[DFT-LDA] Hf2Se8SnZr, 2D sheet: work function = 5.83 eV
[GGA-PBEsol] S6SnTiV, 2D sheet, ε_biax = -1% in plane: work function = 5.83 eV
[GGA-PBE] Nb5S8, 2D sheet, ε_biax = +1.6% in plane: work function = 5.95 eV
[GGA-PBE] ordered TiS1.5Se0.5, 2D sheet (remark: doubtful): work function = 5.51 eV
[DFT-LDA] BiGeS4Sb, 2D sheet, ε_biax = +0.8% in plane (remark: doubtful): work function = 6.18 eV
[GGA-PBEsol] CaCuCl4, sheet: work function = 6.69 eV
[GGA-PBEsol] ordered Hf0.75Ti0.25Te2, 2D sheet: work function = 4.82 eV
[GGA-PBE] HfS4V, 2D sheet, ε_biax = +1% in plane: work function = 5.93 eV
[r²SCAN] Ga2SeTe2, 2D sheet: work function = 5.30 eV
[DFT-LDA] FeBr2, sheet: work function = 5.43 eV
[GGA-PBEsol] HfSe4V, 2D sheet, +1% uniaxial strain along the shortest lattice vector, other dimensions fixed: work function = 5.38 eV
[WC] LuNbS6, 2D sheet: work function = 5.88 eV
[PBE+SOC] GeSb2Se4, 2D sheet (remark: doubtful): work function = 5.50 eV
[PBE+D3(BJ)] SnCuO2, sheet, -1.2% uniaxial strain in its plane, at right angles to a shortest lattice vector (remark: doubtful): work function = 5.00 eV
[GGA-PBE] ordered ReSe1.5S0.5, 2D sheet, in the unit cell of Ta2Se3S (remark: doubtful): work function = 4.71 eV
[GGA-PBEsol] NbZrS2Te2, sheet, -2.4% biaxial strain in its plane: work function = 4.68 eV